First-principles data

With r2SCAN, we obtain for interstitial B atom at the (211) twin interface of WSi₂ (C11b) (one solute per 0.85 nm² of boundary area) (remark: not checked against measurements) a segregation energy to the free surface from an interstitial site in bulk WSi₂, solute left where cleavage leaves it (negative if bound) of -2.06 eV.